Simulation summary

Ru<sub>2</sub>RhNi in P2/m, at 5 GPa | DFT-PBE | V/N 13 Å³/atom
CuAlNBr in I212121, -0.8% biaxial strain in the (001) plane | DFT-PBEsol | a-axis length 4.798 Å | cell length b 4.854 Å | c-axis length 11.04 Å | density ρ 4.763 g/cm^3 | mean nearest-neighbour distance 2.011 Å | shortest N nearest-neighbour distance 1.825 Å